Calculated properties

[ωB97M-V (PySCF, basis: def2-QZVPPD)] insertion of CH(NH2) into the FH2Si–Cl bond: binding energy of the complex = 3.00 kJ/mol
[CCSD(T) at the basis limit] insertion of AlCl into the H3SiH2Si–Cl bond: binding energy of the complex = 13.97 kJ/mol, insertion barrier = 56.04 kJ/mol, reaction energy = -146.34 kJ/mol
[MP2 (Psi4, basis: jun-cc-pV(Q+d)Z)] insertion reaction of Si(OH)(NH2) with the H3Si–PH2 σ bond: binding energy of the complex = 8.34 kJ/mol
[CCSD(T) at the basis limit] the insertion of SiH(NH2) into H3Si-PH2: binding energy of the complex = 14.91 kJ/mol, insertion barrier = 44.65 kJ/mol, reaction energy = -151.45 kJ/mol
[CCSD(T) (Psi4, basis: cc-pV(T+d)Z)] insertion of Al(SiH3) into the H3Si–Br bond: binding energy of the complex = 12.55 kJ/mol
[CCSD(T) at the basis limit] the insertion of SiCl(SiH3) into H3Si-NH2: binding energy of the complex = 91.05 kJ/mol, insertion barrier = -31.58 kJ/mol, reaction energy = -206.72 kJ/mol
[MP2 (PySCF)] insertion reaction of GaF with the H3Si–PH2 σ bond: binding energy of the complex = 14.37 kJ/mol
[CCSD(T) at the basis limit] the insertion of AlCl into H3SiH2Si-Br: binding energy of the complex = 14.95 kJ/mol, insertion barrier = 51.89 kJ/mol, reaction energy = -147.55 kJ/mol
[CCSD(T) at the basis limit] insertion reaction of SiH2 with the FH2Si–OH σ bond: binding energy of the complex = 52.39 kJ/mol, insertion barrier = -34.20 kJ/mol, reaction energy = -175.99 kJ/mol
[ωB97M-V (PySCF, def2-TZVPD)] insertion reaction of CF(OH) with the H3Si–NH2 σ bond: binding energy of the complex = -61.13 kJ/mol
[MP2 (Psi4)] insertion reaction of SiH2 with the H3Si–NH2 σ bond: binding energy of the complex = 98.47 kJ/mol, insertion barrier = -48.54 kJ/mol, reaction energy = -224.68 kJ/mol
[CCSD(T) (PySCF, basis: cc-pV(T+d)Z)] insertion reaction of GaH with the H3CH2Si–OH σ bond: binding energy of the complex = 28.48 kJ/mol
[CCSD(T) (PySCF, basis: def2-TZVPD)] insertion reaction of Al(NH2) with the H3Si–NH2 σ bond: binding energy of the complex = 24.57 kJ/mol